Q: What does r2SCAN+rVV10 on r2SCAN geometries give for (111) cleavage with Te replacing Rh atoms at the fracture plane in Rh [Fm-3m, #225] (Te coverage 4.0 atoms nm⁻² or 1 per 4 primitive 1×1 cells, no net cell charge, cleavage through a 2.19 Å interlayer gap) (remark: not checked against measurements)?
A: The Griffith work of fracture after relaxation (both fracture surfaces together) is 4.03 J/m^2.